Compound & Case & Functional & Remark & Lower bound on log10 of the ratio of uptake rates, Pt(111) to SiO$_{2}$, at 150 °C & Upper limit of log10 of the uptake rate on Pt(111) over that on SiO$_{2}$ at 150 °C \\
\hline
clean Pt(111) compared with amorphous SiO$_{2}$ with an OH density of 4.1 nm⁻² & initial uptake of (2,4-dimethylpentadienyl)(ethylcyclopentadienyl)ruthenium with no inhibitor, under 10 Pa of precursor & transition-state theory on r²SCAN+rVV10 (no better than guessing on published processes) & this method missed its lab check on sticking probabilities; first steps on ideal surfaces, not a film's selectivity; one patch of a glass that a learned potential made; the limits are for a further step that takes 1 s or no time; the slab has a lower form; this approach missed its lab check on selectivity; uptake on Pt(111) may be too high; uptake on SiO2 is rough & 0.0 & 7.8 \\